Task: estimate the HSE06 result for sodium tantalum vanadium sulfide (Na2TaVS4) (space group P-6) (remark: doubtful: two programs disagree under PBEsol).
Answer: imaginary refractive index (589 nm) 1.034

Task: estimate the r2SCAN result for ruthenium bismuth oxide (Ru2BiO6) (space group P-31m) (biaxially strained by +3% in the (0001) plane) (remark: doubtful: two programs disagree under PBEsol).
Answer: imaginary refractive index (589 nm) 0.711

Task: estimate the r2SCAN result for In4AlP4Sb (space group Imm2) (biaxially strained by +1.5% in the (001) plane) (remark: doubtful).
Answer: imaginary refractive index (589 nm) 0.403

Task: estimate the r2SCAN result for Hg3PbS2Se2 (space group Cmm2) (remark: doubtful: two programs disagree under PBEsol).
Answer: imaginary refractive index (589 nm) 0.972

Q: What does HSE06 give for Ag4C4N4Te3S (space group Pm) ((001)-plane biaxial strain: +4.5%, cell clamped out of plane) (remark: doubtful)?
A: The imaginary refractive index (589 nm) is 0.000.

Q: What does r2SCAN give for NbTaGe (space group P4/nmm) (remark: doubtful: two programs disagree under PBEsol)?
A: The imaginary refractive index (589 nm) is 2.563.

Q: What does PBEsol give for A15 Mo3Si (space group Pm-3n) (remark: doubtful: two programs disagree under PBEsol)?
A: The imaginary refractive index (589 nm) is 3.359.

Task: estimate the DD-r2SCANH result for Ca3Ga3Sn2VO14 (space group P321) (remark: doubtful).
Answer: imaginary refractive index (589 nm) 0.000

Q: What does HSE06 give for titanium cobalt iridium phosphide (Ti4Co3IrP4) (space group P-43m) (remark: doubtful: two programs disagree under PBEsol)?
A: The imaginary refractive index (589 nm) is 0.003.

Q: What does PBEsol give for In5GaAs3Sb3 (space group Pmm2) (remark: doubtful)?
A: The imaginary refractive index (589 nm) is 1.617.

Task: estimate the PBEsol result for Ir8Ni (space group I4/mmm) (+2% biaxial strain in the (110) plane) (remark: doubtful: two programs disagree under PBEsol).
Answer: imaginary refractive index (589 nm) 5.720 and imaginary refractive index (193 nm) 1.916

Task: estimate the PBEsol result for SrRhHgGa2 intermetallic (space group P4/mmm) (remark: doubtful: two programs disagree under PBEsol).
Answer: imaginary refractive index (589 nm) 2.646